amorphous InGaZnO4 of low density (5.24 g/cm³), O atom (of a hydroxyl; neighbours In at 2.14 Å (which has 5 O), In at 2.16 Å (5 O), Zn at 2.26 Å (5 O); H at 0.984 Å; 0.98 Å from the defect) at interstitial H (charge +1; as a hydroxyl; nearest metals In at 2.6 Å, Zn at 2.6 Å, Ga at 2.7 Å, In at 2.8 Å and Zn at 2.8 Å) / HSE06 ΔSCF on r2SCAN geometries (remark: a learned potential made the glass; without the cell's charged background, about 0.2 eV higher per unit of positive charge) / O 1s core-level binding energy shift relative to the O average in the defect-free film: 1.73 eV